PBE gives the (110) surface of zinc-blende GaP (F-43m) (15.6 Å film) a surface energy per unit area of 0.75 J/m^2. Measurements on it find a surface energy of 0.94 J/m² ((110) face, fracture energy, fracture experiments).
PBE gives a (100) slab of monoclinic gallium sesquioxide (slab thickness = 17.9 Å) (remark: doubtful: it includes the strain energy of another functional's geometry) a surface energy per unit area of 0.48 J/m^2.
SevenNet-l3i5 (machine-learned potential) predicts that the (100) surface of Pb3SSeTe (I4mm) (4.4 Å film) has a surface energy per unit area of 0.12 J/m^2.
PBEsol predicts that the (11-20) surface of ZrSiC2 (R3m) (6.6 Å film) has a surface energy per unit area of 1.54 J/m^2.
PBEsol gives a (11-20) slab of L11 NiCu (slab thickness = 4.9 Å) a surface energy per unit area of 2.46 J/m^2.
PET-OMAD-S (machine-learned potential) gives the (001) surface of MnP-type PdSi (Pnma) (12.2 Å film) a surface energy per unit area of 1.68 J/m^2.
PET-MAD-S 1.6 (machine-learned potential) gives the (10-10) surface of InGaS3 (R32) (3.7 Å film) a surface energy per unit area of 0.07 J/m^2.
PBEsol predicts that a (100) slab of MoGaAs (I4mm) (slab thickness = 6.6 Å) has a surface energy per unit area of 2.07 J/m^2.
PBE gives the (11-20) surface of VSiC2 (P3m1) (4.7 Å film) a surface energy per unit area of 2.19 J/m^2.
PBEsol gives a (11-20) slab of MnFeTe2 (P-3m1) (slab thickness = 6.1 Å) a surface energy per unit area of 0.87 J/m^2.
PBE predicts that a (0001) slab of hcp elemental rhodium (P63/mmc) (slab thickness = 8.8 Å) has a surface energy per unit area of 1.96 J/m^2.
r²SCAN gives a (010) slab of W3Mo2 (Fmmm) (slab thickness = 9.0 Å) (remark: doubtful: it includes the strain energy of another functional's geometry) a surface energy per unit area of 3.36 J/m^2.
PBEsol predicts that a (10-10) slab of AuCuIn2 (P-3m1) (slab thickness = 3.6 Å) has a surface energy per unit area of 0.81 J/m^2.
PET-MAD-S 1.6 (machine-learned potential) predicts that a (10-10) slab of wurtzite aluminium arsenide (slab thickness = 10.4 Å) has a surface energy per unit area of 0.75 J/m^2.
PET-OMat-S+D3(BJ) (machine-learned potential) predicts that a (010) slab of In4GaP4As (Cm) (slab thickness = 8.2 Å) has a surface energy per unit area of 0.77 J/m^2.
PBE predicts that the (001) surface of CuAl5 (P2/m) (6.7 Å film) (remark: doubtful: it includes the strain energy of another functional's geometry) has a surface energy per unit area of 0.73 J/m^2.